Simulation summary

Pb4TeS3 [Pm-3m] by DFT (r2SCAN) (remark: doubtful: the cell and its end members may not have kept one structure) → ΔE_mix vs. Fm-3m PbTe and Fm-3m PbS 75.17 meV atom⁻¹